With r2SCAN meta-GGA, we obtain for Ca2IrAu in No. 123 a states at Fermi level with spin-orbit coupling of 0.29 per eV per atom. With r2SCAN+U, we obtain for Mn3PaO6 in No. 1 a distance to the next valence band of its spin of 0.02 eV.